BaLuAcHfO6 (space group R3)
functional: r2SCAN
formation enthalpy: -3.69 eV/atom

ScNbO4 (space group C2/m)
functional: r2SCAN
compression modulus: 166 GPa

Mo3Ru (space group Pm-3n)
functional: r2SCAN
density: 10.60 g/cm3
E_compound − E_competing phases: 72 meV atom⁻¹
atomisation energy per atom: 5.74 eV/atom
total density of states (TDOS) at EF: 1.00 per eV per atom

KB2PO6 (space group P1)
functional: r2SCAN
atomic volume: 10.4 Å3/atom

Hf2CoGa8 (space group P4/mmm)
functional: r2SCAN
density: 9.15 g/cm3
atomisation energy per atom: 4.01 eV/atom
total density of states (TDOS) at EF: 0.36 per eV per atom

Li6IrO6 (space group R-3)
functional: r2SCAN
largest local moment: 1.19 μ_B
spontaneous magnetization: 0.00 T
energy gain of the FM state over the most stable alternative spin configuration: -23 meV per magnetic atom

Lu2NiTiO6 (space group R3)
functional: r2SCAN+U
formation enthalpy: -3.19 eV/atom

Mo2NiB2 (space group Immm)
functional: r2SCAN
shear modulus G: 195.4 GPa
E-modulus: 486 GPa

La3Mn3Fe2O12 (space group P1)
functional: r2SCAN
atomic volume: 11.5 Å3/atom

Pd(OH)2 (space group C2)
functional: HSE06
computed Eg: 3.41 eV

Na2SrP4O12 (space group C2)
functional: PBEsol
formation enthalpy: -2.41 eV/atom

scheelite-type PrAsO4
functional: r2SCAN
atomic volume: 13.0 Å3/atom